crystal	space group	case	method	remark	result
Au₄MgYZn₂	R3̄m, No. 166	(112̄0) slab, thickness t = 11.2 Å	HSE06 hybrid DFT	doubtful	density of states within about 0.2 eV of the Fermi energy 0.417 states/eV per atom
CuSc₆Te₂	P6̄2m, No. 189	-	HSE06 hybrid DFT	-	V/N 22 Å3/atom